{"formula": "Bi3Te", "sg": "Pmm2, #25", "xc": "r2SCAN+rVV10", "field gradient Vzz (Te) [×10²¹ V/m²]": 3.52, "field gradient's asymmetry (Te)": 0.59}
{"formula": "ScAgAu2Al2", "sg": "P-3m1", "xc": "r2SCAN meta-GGA", "plasma frequency [eV]": 5.44, "rms Fermi velocity [×10⁵ m/s]": 6.81, "resistivity times mean free path [×10⁻¹⁶ Ω m²]": 11.9, "lowest plasma frequency [eV]": 5.36, "highest plasma frequency [eV]": 5.60, "resistivity times mean free path along best axis [×10⁻¹⁶ Ω m²]": 11.8}